Computed values

- η-Hf$_{3}$N$_{2}$ (space group No. 166), (11$\bar{2}$0) facet, film thickness 8.0 Å: SevenNet-l3i5 (machine-learned potential) surface energy 1.61 J/m²
- Fe3CoPtNi (space group Amm2), (010) surface, 3.7 Å film: PBE calculated band gap 0.00 eV
- CoFe$_{2}$Mn$_{2}$ (space group No. 8): MEAM (force field) lowest optical phonon at the zone centre (negative if imaginary) 116.8 cm⁻¹
- Zr$_{2}$CS MAX phase (space group No. 194), (11$\bar{2}$0) facet, film thickness 5.1 Å: revPBE density of states within about 0.2 eV of the Fermi level 0.406 states/eV per atom
- rock salt RbF, (001) facet, film thickness 11.5 Å: PBE electron affinity 0.83 eV
- CrCuS$_{2}$ (space group No. 160), (11$\bar{2}$0) facet, film thickness 5.2 Å: MACE-MPA-0 (machine-learned potential) surface energy 0.53 J/m²
- HfZr7C3N5 (space group Cm): PBE (remark: doubtful: it includes the strain energy of another functional's geometry) energy of mixing from HfZr7N8 and HfZr7C8 in the C2/m structure -42.34 meV/atom
- Ga$_{2}$InP$_{2}$As, (100) film, thickness ≈ 8 Å, indices referred to the ordered cell, Sb substituted for the outermost As: LDA ionization energy 5.08 eV